{"compound": "EuHg2In", "space_group": "Fm-3m", "method": "r2SCAN", "mean Bader charge (Eu) [e]": 1.32, "mean Bader charge (Hg) [e]": -0.69, "mean Bader charge (In) [e]": 0.07}
{"compound": "Ca2Yb(BO3)2", "space_group": "C2/m, no. 12", "method": "r2SCAN", "mean Bader charge (Ca) [e]": 1.61, "mean Bader charge (Yb) [e]": 1.71, "mean Bader charge (B) [e]": 2.39, "mean Bader charge (O) [e]": -1.62}
{"compound": "Tb6Al3Si", "space_group": "I4/mcm, no. 140", "method": "r2SCAN", "mean Bader charge (Tb) [e]": 1.22, "mean Bader charge (Al) [e]": -1.75, "mean Bader charge (Si) [e]": -2.05}
{"compound": "Co2Ni5", "space_group": "C2/c, no. 15", "method": "r2SCAN", "mean Bader charge (Co) [e]": 0.18, "mean Bader charge (Ni) [e]": -0.07}
{"compound": "ZrVFe", "space_group": "Imma, no. 74", "method": "r2SCAN", "mean Bader charge (Zr) [e]": 1.20, "mean Bader charge (V) [e]": 0.02, "mean Bader charge (Fe) [e]": -1.23}
{"compound": "NbMn4Pt15", "space_group": "P4/mmm, no. 123", "method": "r2SCAN", "mean Bader charge (Nb) [e]": 1.75, "mean Bader charge (Mn) [e]": 1.12, "mean Bader charge (Pt) [e]": -0.41}
{"compound": "Zr5Ru4Ir", "space_group": "P4/mmm, no. 123", "method": "r2SCAN", "mean Bader charge (Zr) [e]": 1.58, "mean Bader charge (Ru) [e]": -1.53, "mean Bader charge (Ir) [e]": -1.79}
{"compound": "ordered Ba0.125Sr0.375Ca0.5", "space_group": "Immm, no. 71", "method": "r2SCAN", "mean Bader charge (Ba) [e]": 0.05, "mean Bader charge (Sr) [e]": 0.45, "mean Bader charge (Ca) [e]": -0.35}
{"compound": "Li2FeSiO4", "space_group": "Pnma", "method": "r2SCAN+U", "mean Bader charge (Li) [e]": 0.90, "mean Bader charge (Fe) [e]": 1.42, "mean Bader charge (Si) [e]": 3.31, "mean Bader charge (O) [e]": -1.63}
{"compound": "Ba2MgO3", "space_group": "C2/c", "method": "r2SCAN", "mean Bader charge (Ba) [e]": 1.49, "mean Bader charge (Mg) [e]": 1.71, "mean Bader charge (O) [e]": -1.57}
{"compound": "Nd3Pt7Sb4", "space_group": "C2/m, no. 12", "method": "r2SCAN", "mean Bader charge (Nd) [e]": 1.70, "mean Bader charge (Pt) [e]": -0.90, "mean Bader charge (Sb) [e]": 0.31}
{"compound": "Y2Au3In5", "space_group": "Cmc21", "method": "r2SCAN", "mean Bader charge (Y) [e]": 1.69, "mean Bader charge (Au) [e]": -1.44, "mean Bader charge (In) [e]": 0.19}
{"compound": "Cr2SbS2", "space_group": "P21/m, no. 11", "method": "r2SCAN", "mean Bader charge (Cr) [e]": 1.15, "mean Bader charge (Sb) [e]": -0.44, "mean Bader charge (S) [e]": -0.93}
{"compound": "In12Ga4Rh2O15", "space_group": "Pmn21, no. 31", "method": "r2SCAN", "mean Bader charge (In) [e]": 1.19, "mean Bader charge (Ga) [e]": 1.91, "mean Bader charge (Rh) [e]": -1.05, "mean Bader charge (O) [e]": -1.32}
{"compound": "Ti5Mn4In", "space_group": "P4/mmm, no. 123", "method": "r2SCAN", "mean Bader charge (Ti) [e]": 1.09, "mean Bader charge (Mn) [e]": -1.16, "mean Bader charge (In) [e]": -0.80}
{"compound": "Ca4Sb2N", "space_group": "I4/mmm, no. 139", "method": "r2SCAN+rVV10", "mean Bader charge (Ca) [e]": 1.40, "mean Bader charge (Sb) [e]": -1.84, "mean Bader charge (N) [e]": -1.89}